formula	case	functional	remark	result
amorphous InGaZnO_x (In/Ga/Zn molar ratio 10/1/1)	O atom (bonded to 4 In at 2.17 to 2.30 Å), defect-free, quenched sample 4	LAK on r2SCAN geometries	such values missed their lab check; a learned potential made the glass	¹⁷O quadrupole coupling C_Q (eQV_zz/h) 2.01 MHz
SiCl₃CH₃ surface species on an WSi₂(112) slab (tetragonal, Si-terminated)	-	RPBE//rev-vdW-DF2	the same calculation in rev-vdW-DF2 missed its lab check	surface binding energy of the adsorbate, Eb (negative if bound) 0.22 eV; formation energy relative to CH₄(g), SiH₄(g), HCl(g) and H₂(g) -1.74 eV
Pt(MeCp)Me3 adsorbed on bare W(110)	coverage 0.88 per nm², intact	rev-vdW-DF2	partly dissociated, with a bond stretched by over 18%; at best metastable, as a reacted form is lower in r2SCAN+rVV10	shortest interfacial C-W bond, adsorbate C to substrate W 2.20 angstrom
dissociative ionization of gaseous VOBr₃ into VOBr₂ + Br⁺ + 2 e⁻ by electron impact	-	CCSD(T)//ωB97X-D3(BJ)	not checked against measurements; some of this molecule's thresholds have a large triples correction	0 K thermochemical threshold energy 14.55 eV